DFT results

Calculations on CuMgInTe3 [Cm] with HSE06 with spin–orbit coupling yield a undoped carriers of each sign (600 K) of 8.7e+13 per cm³ and a undoped carriers of each sign (900 K) of 1.3e+16 per cm³.
With r2SCAN with spin–orbit coupling, we obtain for GeAs2 [Pbam] (remark: The undoped crystal's own electrons and holes change the coefficient by 10 μV/K or more up to 10¹⁸ per cm³ at 900 K, and the second set's often at heavier doping and lower temperature too. Those values hang on the gap, and on giving electrons and holes the same relaxation time. r2SCAN usually makes a gap too narrow. HSE06 gives these bands a gap of 1.24 eV) a undoped carriers of each sign (600 K) of 4.4e+15 per cm³ and a undoped carriers of each sign (900 K) of 2.6e+17 per cm³.
With r2SCAN with spin–orbit coupling, we obtain for InMo3Se3 [P63/m] (remark: The undoped crystal's own electrons and holes change the coefficient by 10 μV/K or more up to 10²⁰ per cm³ at 300 K, up to 10²⁰ at 600 K and up to 10²⁰ at 900 K, and the second set's often at heavier doping and lower temperature too. Those values, of which some even have their sign reversed, hang on the overlap, and on giving electrons and holes the same relaxation time. r2SCAN can close a real gap. HSE06 gives these bands no gap) a undoped carriers of each sign (300 K) of 4.9e+19 per cm³, a undoped carriers of each sign (600 K) of 7.5e+19 per cm³ and a undoped carriers of each sign (900 K) of 1.2e+20 per cm³.
Calculations on HfZrTiPd4As4 [Pm] with r2SCAN with spin–orbit coupling (remark: The undoped crystal's own electrons and holes change the coefficient by 10 μV/K or more up to 10²⁰ per cm³ at 300 K, up to 10²¹ at 600 K and up to 10²¹ at 900 K, and the second set's often at heavier doping and lower temperature too. Those values hang on the overlap, and on giving electrons and holes the same relaxation time. r2SCAN can close a real gap. HSE06 gives these bands no gap) yield a undoped carriers of each sign (300 K) of 1.6e+20 per cm³, a undoped carriers of each sign (600 K) of 2.6e+20 per cm³ and a undoped carriers of each sign (900 K) of 4.4e+20 per cm³.
Calculations on SrZnSn [P63/mmc] with HSE06 with spin–orbit coupling yield a undoped carriers of each sign (300 K) of 8.9e+19 per cm³, a undoped carriers of each sign (600 K) of 1.2e+20 per cm³ and a undoped carriers of each sign (900 K) of 1.7e+20 per cm³.
Calculations on Cu2ScGaO4 [P-3m1] with r2SCAN with spin–orbit coupling (remark: The undoped crystal's own electrons and holes change the coefficient by 10 μV/K or more up to 10¹⁸ per cm³ at 900 K, and the second set's often at heavier doping and lower temperature too. Those values hang on the gap, and on giving electrons and holes the same relaxation time. r2SCAN usually makes a gap too narrow. HSE06 gives these bands a gap of 2.50 eV) yield a undoped carriers of each sign (900 K) of 6.5e+16 per cm³.
With r2SCAN with spin–orbit coupling, we obtain for ZnGa4As4S [R3m] (remark: The undoped crystal's own electrons and holes change the coefficient by 10 μV/K or more up to 10¹⁸ per cm³ at 900 K, and the second set's often at heavier doping and lower temperature too. Those values hang on the gap, and on giving electrons and holes the same relaxation time. r2SCAN usually makes a gap too narrow. HSE06 gives these bands a gap of 1.32 eV) a undoped carriers of each sign (600 K) of 8.1e+14 per cm³ and a undoped carriers of each sign (900 K) of 3.9e+16 per cm³.
Calculations on Ge with HSE06 with spin–orbit coupling yield a undoped carriers of each sign (600 K) of 3.2e+16 per cm³ and a undoped carriers of each sign (900 K) of 6.2e+17 per cm³.
Calculations on Sr2Ca2BiSbO [I4mm] with HSE06 with spin–orbit coupling yield a undoped carriers of each sign (600 K) of 2.6e+15 per cm³ and a undoped carriers of each sign (900 K) of 1e+17 per cm³.
Calculations on In7AlAs8 [F-43m] with r2SCAN with spin–orbit coupling (remark: The undoped crystal's own electrons and holes change the coefficient by 10 μV/K or more up to 10¹⁸ per cm³ at 600 K and up to 10¹⁹ at 900 K, and the second set's often at heavier doping and lower temperature too. Those values, of which some even have their sign reversed, hang on the gap, and on giving electrons and holes the same relaxation time. r2SCAN usually makes a gap too narrow. HSE06 gives these bands a gap of 0.63 eV) yield a undoped carriers of each sign (300 K) of 2.9e+15 per cm³, a undoped carriers of each sign (600 K) of 2.1e+17 per cm³ and a undoped carriers of each sign (900 K) of 1.2e+18 per cm³.
With HSE06 with spin–orbit coupling, we obtain for Ba2TeSe3 [Immm] a undoped carriers of each sign (300 K) of 8.2e+20 per cm³, a undoped carriers of each sign (600 K) of 8.2e+20 per cm³ and a undoped carriers of each sign (900 K) of 8.3e+20 per cm³.
Calculations on Ru3Al2Si3 [P-1] with r2SCAN with spin–orbit coupling (remark: The undoped crystal's own electrons and holes change the coefficient by 10 μV/K or more up to 10¹⁸ per cm³ at 300 K, up to 10¹⁹ at 600 K and up to 10²⁰ at 900 K, and the second set's often at heavier doping and lower temperature too. Those values hang on the gap, and on giving electrons and holes the same relaxation time. HSE06 gives these bands a gap of 0.60 eV) yield a undoped carriers of each sign (300 K) of 2.2e+17 per cm³, a undoped carriers of each sign (600 K) of 6.6e+18 per cm³ and a undoped carriers of each sign (900 K) of 3.5e+19 per cm³.